Compound	Symmetry	Case	Method	Common logarithm of the number of conduction electrons per cubic centimetre at room temperature	log10 of the dissolved n-type dopant concentration (atoms/cm³)	E_CBM − EF (T = 300 K) [eV]
kyawthuite (BiSbO4)	C2/c	put: donor, on: anion, density: saturated, kelvin: 300, level: hse06-edges	py-sc-fermi, on r²SCAN's energies with HSE06's band edges	9.0	16.8	0.63